DFT results

GeSi2Se6 (space group C2/c) | HSEsol | magnetic moment per atom 0.0 μB per atom
Ir2Bi2O7 (space group P2_1) | r2SCAN meta-GGA | incompressibility 160 GPa
ZnSrOSe (space group R3m) | rev-vdW-DF2 | formation energy per atom -1.9 eV per atom
VW4 (space group R-3m), (11-20) surface | r2SCAN meta-GGA | surface energy 3.5 J/m2
YSnGeSi6O (space group R-3m) | r2SCAN meta-GGA | ρ 3.74 g/cm³ | decomposition energy ΔEd (compound minus competing phases) 69 meV atom⁻¹ | atomisation energy per atom 4.86 eV per atom | Fermi-level density of states 0.05 per eV per atom
SiI2 (space group R-3m) | DD-r2SCANH with spin-orbit coupling | calculated E_gap 2.3 eV
Rh6Au6Co7Ag7O26 (space group R-3), temperature: 300, grain: 50 | Boltzmann equation in PET-MAD, on a structure that the potential relaxed and DFT didn't | mean LTC at 300 K (phonon Boltzmann equation, machine-learned force field) 18.73 W/(m K) | largest eigenvalue of the κl tensor at 300 K (MLIP + BTE) 20.28 W/(m K) | κL along the lowest-κ direction at 300 K (MLIP, BTE) 15.63 W/(m K) | κL,max/κL,min at 300 K (MLIP, BTE) 1.30 | orientation-averaged phonon thermal conductivity at 300 K excluding phonon-isotope scattering (BTE with MLIP force constants) 18.90 W/(m K) | mode-averaged relative phonon linewidth ⟨Γ/ω⟩ (MLFF + BTE, 300 K) 0.51 %
ZnLi4P2 (space group P6_3mc) | r2SCAN+rVV10 | G 45 GPa | Young's modulus of elasticity 105 GPa